* low-density a-InGaZnO4 (ρ = 5.53 g/cm³), O atom (bonded to 4 In; 3.79 Å from the defect) at interstitial H (charge +1; as a hydroxyl; nearest metals In at 2.6 Å, Zn at 2.7 Å, In at 2.8 Å, Ga at 3.0 Å and In at 3.1 Å): r2SCAN (remark: not checked against measurements; a learned potential made the glass; without the cell's charged background, about 0.2 eV higher per unit of positive charge; with the core hole its sign may differ) initial-state O 1s core-level binding energy shift relative to the O average in the defect-free film -0.20 eV, initial-state chemical shift of the O 1s XPS binding energy from the same atom's defect-free value 0.26 eV